{"compound": "indium gallium oxide (amorphous, 1 In per 2 Ga)", "system": "O atom (bonded to 1 In and 3 Ga; 3.86 Å from the defect) at an O vacancy holding two H (charge 0; as two H on metals; the missing O was bonded to 2 In and 1 Ga; nearest metals Ga at 1.9 Å, Ga at 2.7 Å, In at 2.9 Å, Ga at 3.2 Å and In at 3.3 Å)", "method": "r²SCAN", "remark": "such values missed their lab check; a learned potential made the glass", "quadrupole coupling C_Q of ¹⁷O [MHz]": -2.77, "field-gradient asymmetry η": 0.72}
{"compound": "indium gallium oxide (amorphous, 2 In per 1 Ga)", "system": "O atom (bonded to 2 In and 1 Ga at 1.91 to 2.14 Å), pristine, quenched model 7", "method": "LAK on r²SCAN geometries", "remark": "such values missed their lab check; a learned potential made the glass", "quadrupole coupling C_Q of ¹⁷O [MHz]": 4.46}
{"compound": "gallium zinc oxide (amorphous, 1 Ga per 1 Zn)", "system": "O atom (neighbours Ga at 1.82 Å (which has 4 O), Ga at 1.90 Å (3 O), Zn at 1.96 Å (4 O); 3.5 Å from the defect) at an O vacancy (charge 0; the missing O was bonded to 3 Ga; nearest metals Ga at 1.5 Å, Ga at 1.9 Å, Ga at 2.1 Å, Zn at 3.2 Å and Zn at 3.6 Å)", "method": "r²SCAN", "remark": "such values missed their lab check; a learned potential made the glass; includes a lasting rearrangement of the glass", "quadrupole coupling C_Q of ¹⁷O [MHz]": 4.95, "field-gradient asymmetry η": 0.63}
{"compound": "amorphous indium gallium zinc oxide with an atomic ratio of In:Ga:Zn = 3:2:1", "system": "O atom (bonded to 3 In and 1 Ga; 3.98 Å from the defect) at interstitial H (charge -1; as a hydroxyl; nearest metals Zn at 2.2 Å, Zn at 2.4 Å, Zn at 2.5 Å, In at 3.0 Å and In at 3.1 Å)", "method": "r²SCAN", "remark": "such values missed their lab check; a learned potential made the glass; the structure isn't a minimum in HSE06; it may ionize in a larger cell; metals trap two of the electrons, and in HSE06 such forms are almost never as stable as charge +1; the sign means little, as η is near 1", "quadrupole coupling C_Q of ¹⁷O [MHz]": -2.54, "field-gradient asymmetry η": 0.99}